DFT results

## Am2O2S (P-3m1, No. 164)
r²SCAN results
sizes of spin moments (with spin-orbit coupling, Am): 5.24 μB
net spin moment (with spin-orbit coupling): 11.67 μB per formula unit